DFT results

[TM] orthorhombic IrY3 (No. 62), (1 0 0) slab, 10.7 Å film: density of states within about 0.2 eV of the Fermi energy = 1.417 states/eV per atom
[DFT-PBEsol] Fe7Si (I4/mmm), (100) surface, 7.9 Å film: mean nearest-neighbour (NN) spacing = 2.373 Å, distance between the top and bottom atomic planes of the slab = 5.978 Å, minimum interatomic distance = 2.332 Å
[r2SCAN50] rhombohedral ReSc6O12 (No. 148), neutral He interstitial (He_i), 38-atom cell (remark: doubtful): calculated largest Eg near the Fermi energy = 5.082 eV
[hybrid DFT (HSE06)] trigonal Zn2Cd2S3Te (No. 156), Se substitutional on Te (Se_Te) (next to 1 Cd and 3 Zn), 1 in 6: calculated energy of the lowest unoccupied state relative to the highest occupied state = 0.367 eV
[PBEsol+SOC] tetragonal MnMgSi (No. 129): density of states within about 0.2 eV of the Fermi energy = 0.511 states/eV per atom, largest single-site spin moment (m_max) = 1.809 μ_B, maximum absolute site-resolved orbital moment m_orb = 0.024 μ_B
[DFT-PBEsol] tetragonal GaPdRuHf (No. 119), Ti substitutional on Hf (Ti_Hf), 1 in 8: substitutional energy = 0.08 eV
[DFT (r2SCAN)] Zn7Se5Te2 (R3m), P substituting for Se (site 2 of 5), 1 in 15: a-axis lattice constant = 4.076 Å, lattice constant c = 70.58 Å, average distance from the dopant site to its 4 nearest neighbors = 2.308 Å, relative change in mean atomic volume = -0.744 %
[DFT (r2SCAN)] rhombohedral Al6C3N2 (No. 166), S substitutional on C (S_C) (6-fold site), 1 in 12: a-axis lattice constant = 3.292 Å, lattice constant c = 40.63 Å, average distance from the dopant site to its 6 nearest neighbors = 2.492 Å, relative change in mean atomic volume = 3.143 %
[DFT-PBEsol] tetragonal InCuTe2 (No. 122), Fe substitutional on In (Fe_In), 1 in 8: substitutional energy = 1.46 eV
[r2SCAN+D3(BJ)-ATM+SOC] cubic ZnCuPtTa (No. 216), (1 1 0) slab, 17.4 Å film: density of states within about 0.2 eV of the Fermi energy = 0.504 states/eV per atom
[HSE12] trigonal W3V2C2N3 (No. 156): density of states within about 0.4 eV of the Fermi energy = 0.132 states/eV per atom
[HSE06+D3(BJ)] Ta2WMo2S10 (Cm), sheet, 1 layer: electron work function = 6.04 eV
[HISS] LiReO3 (R3c), neutral Li-on-Re antisite, 40-atom cell: density of states within about 0.4 eV of the Fermi energy = 0.207 states/eV per atom
[DFT-PBEsol] Sc5SeS5 (C2/m): Debye temperature from elastic constants = 483.2 K
[DFT (r2SCAN)] tetragonal CuHfSc (No. 107): density of states within about 0.4 eV of the Fermi energy = 1.135 states/eV per atom
[DFT (r2SCAN)] monoclinic V3Ti5C2N2 (No. 8): density of states within about 0.4 eV of the Fermi energy = 0.545 states/eV per atom
[DFT-PBEsol] SrCl4 (P-1): average volume per atom = 28.8 Å³ per atom
[DFT-PBEsol] Pt2Hf3Sc, film, in (110) orientation,, about 8 Å thick (on the ordered crystal's own axes), with Li for the outermost Sc: mean nearest-neighbour (NN) spacing = 2.643 Å, out-of-plane distance between the outermost atoms = 7.078 Å, distance from a substituted site to the nearest host atom in the film = 2.827 Å
[PET-MAD-S 1.6 (machine-learned potential)] Pt2In3 (P-3m1), Au substituting for Pt, 1 in 18: substitutional energy = 0.93 eV
[PET-OMat-S (machine-learned potential)] orthorhombic Cr2LuLaCSi2 (No. 63): bulk modulus B = 73 GPa
[hybrid DFT (HSE06)] orthorhombic In5Ir2Ba (No. 71), (1 0 0) slab, 4.3 Å film: calculated band gap = 0.00 eV
[DFT (r2SCAN)] ScSi2TaO8 (I-4), neutral Ta-on-Si antisite (site 1 of 2), 24-atom cell: mean radial displacement of the defect's first coordination shell (positive outward) = 0.202 Å, largest host-atom relaxation distance = 0.209 Å
[DFT (r2SCAN)] monoclinic InNiCoSb (No. 4): density of states within about 0.2 eV of the Fermi energy = 0.556 states/eV per atom
[DFT (r2SCAN)] rhombohedral Zn2Hg2CdTe5 (No. 160), (0 1 0) slab, 8.9 Å film: E_vac − E_VBM = 5.37 eV
[r2SCAN+rVV10] Cd3AsI3 (Pm), Sn substituting for As, 1 in 4 (remark: doubtful: it includes the strain energy of another functional's geometry): substitutional energy = 1.76 eV
[hybrid DFT (HSE06)] monoclinic Ga2Zn3Ag2 (No. 12), (1 0 0) slab, 4.3 Å film (remark: doubtful): density of states within about 0.2 eV of the Fermi energy = 0.372 states/eV per atom
[DFT-PBEsol] β-BeO, Si substitutional on Be (Si_Be), 1 in 16: calculated largest Eg near the Fermi energy = 3.088 eV, calculated energy of the lowest unoccupied state relative to the highest occupied state = 3.088 eV; vs measured: undoped BeO (P63mc): band gap = 10.6 eV
[PET-MAD-S 1.6 (machine-learned potential)] Mg3Zn4S7 (Cm), neutral F interstitial, 42-atom cell, from the pure elements: energy of formation = -3.04 eV
[DFT (LDA)] SnSc2MgO6, film, in (10-10) orientation,, about 9 Å thick (on the ordered crystal's own axes): conduction band minimum below the vacuum level = 4.47 eV
[DFT-PBEsol] trigonal GaZn2Sc3 (No. 164): formation energy per atom = -0.49 eV/atom
[HSE03] tetragonal Zn2CuPd (No. 123) (remark: doubtful: it relaxed to a cell whose proportions differ from the given one's by over 8%): density of states within about 0.4 eV of the Fermi energy = 0.291 states/eV per atom
[DFT (r2SCAN)] trigonal SnSi3C2Ge2 (No. 156), (11-20) slab, 5.4 Å film: mean nearest-neighbour (NN) spacing = 2.056 Å, distance between the top and bottom atomic planes of the slab = 4.712 Å, minimum interatomic distance = 1.540 Å